Simulation summary

Within ωB97X-D3(BJ), the gas-phase protolysis Mo(N(CH3)2)4 + CH3CH(CH3)OH → Mo(CH3CH(CH3)O)(N(CH3)2)3 + HN(CH3)2 is found to have a r(Mo–N) of the reacting bond in the first reactant of 1.93 Å, a Mayer bond order (MBO) of the reactive Mo–N bond in the first reactant of 0.96, a Hirshfeld charge of Mo in the first reactant of 0.64 e, a length of the reacting H–O bond in the second reactant of 0.96 Å and a Mayer bond order of the reacting H-O bond in the second reactant of 0.98.
Within ωB97X-D3(BJ), the gas-phase protolysis MoOCl3 + (CH3)3CNH2 → MoO((CH3)3CNH)Cl2 + HCl is found to have a new Mo–N bond length in the first product of 1.89 Å, a Mayer's bond order for the new molybdenum-nitrogen bond in the first-listed product of 1.16, a Hirshfeld partial charge on the Mo atom of the first product of 0.74 e, a H–Cl internuclear separation for the new bond in the second-listed product of 1.28 Å and a Mayer bond index for the H-Cl bond formed in the second product of 0.99.